Calculated properties

WC run on HfNbC2 in Pmmn finished: electronic DOS in a window of about ±0.2 eV centered on the Fermi energy = 0.313 states/eV per atom
LDA (VWN) run on trigonal Li5Ga4 in P-3m1 finished: electronic DOS in a window of about ±0.2 eV centered on the Fermi energy = 0.136 states/eV per atom
r²SCAN+D4 run on monoclinic Sr2N2H in C2/c finished: electronic DOS in a window of about ±0.2 eV centered on the Fermi energy = 0.349 states/eV per atom
PBEsol run on Hf3NbCN3 in Pmm2 (remark: doubtful: the k-mesh, or the interpolation on it, may be too coarse) finished: electronic DOS in a window of about ±0.2 eV centered on the Fermi energy = 0.299 states/eV per atom
LDA run on Ti4AuInN2 in P-6m2 finished: electronic DOS in a window of about ±0.2 eV centered on the Fermi energy = 0.576 states/eV per atom
HISS run on cubic HfRh2Zn in Fm-3m, constrained to the HfAu2Zn lattice finished: electronic DOS in a window of about ±0.2 eV centered on the Fermi energy = 0.156 states/eV per atom, average vF = 4.908 10⁵ m/s
LDA run on orthorhombic Hf4C3N in Cmmm finished: electronic DOS in a window of about ±0.2 eV centered on the Fermi energy = 0.169 states/eV per atom
HSE06 run on tetragonal ScMn2Si2 in I4/mmm finished: electronic DOS in a window of about ±0.2 eV centered on the Fermi energy = 0.242 states/eV per atom, spin polarization P close to the Fermi level = -23.72 %, largest atomic spin magnetic moment = 3.885 μB